First-principles data

K2PbCd2Te4 [#12], +2% [100] uniaxial strain by HSE → volume 36.6 Å³ per atom
Ti8Al4CN3 [#164], -2% [1-100] uniaxial strain by r²SCAN → D(E) averaged from about 0.4 eV below to about 0.4 eV above E_F 0.416 states/eV per atom, energy difference ΔE with respect to the unstrained lattice 5.056 meV per atom, uniaxial tensile stress (negative in compression) -6.328 GPa
V3Zn2 [#139], +0.5% [110] uniaxial strain by PET-MAD-S 1.6 (machine-learned potential) → volume 13.3 Å³ per atom
ordered In0.6Al0.4P0.6As0.4 [#160], -2.4% biaxial strain parallel to (0001) by N12 → electron effective mass m* 0.09 m0
α-CaF2, -1% [111] uniaxial strain by MACE-MPA-0 (machine-learned potential) → energy difference ΔE with respect to the unstrained lattice 0.290 meV per atom, uniaxial tensile stress (negative in compression) -0.663 GPa
Al2P4N3As3 [#38] by HSE06+D3(BJ) → calculated energy band gap 0.00 eV
C3H3BrN2O3 [P21/m], +0.5% biaxial strain in the (001) plane by HSE06+D3 → maximum first-shell N–neighbour separation r_max 1.378 Å, out-of-plane strain ε_⊥ for the (001) orientation -0.143 %
KVN2 [#227] by GGA-PBEsol → Poisson's ratio (Voigt–Reuss–Hill average) 0.370, longitudinal sound velocity v_l (polycrystalline) 7.295 km s⁻¹, shear sound speed (polycrystalline) 3.311 km s⁻¹, Debye temperature Θ_D from the average sound velocity 430.1 K